First-principles data

monoclinic NbZr₅C₅ [#12] / r²SCAN+D3(BJ)-ATM / density of states within about 0.4 eV of the Fermi level 0.315 states/eV per atom